First-principles data

compound & space group & case & method & result \\
\hline
Cs4PdPtNi2H12 & C2/m & - & PBEsol & electronic density of states near the Fermi level (within about 0.4 eV) 0.154 states/eV per atom; E$_{mix}$ (ref. Cs$_{2}$PdNiH$_{6}$ and Cs$_{2}$PtNiH$_{6}$, both P-3m1) 5.504 meV per atom \\
InPtV$_{6}$ & #200 & Au incorporated on the Pt sublattice, 1 in every 4 substituted & LDA & electronic density of states near the Fermi level (within about 0.4 eV) 1.306 states/eV per atom \\
In$_{5}$Zn$_{2}$Zr$_{4}$ & #10 & - & optPBE-vdW & electronic density of states near the Fermi level (within about 0.4 eV) 0.479 states/eV per atom \\
Ti4Si2CN & P-3m1 & neutral N vacancy, 32-atom cell & MVS & electronic density of states near the Fermi level (within about 0.4 eV) 0.451 states/eV per atom \\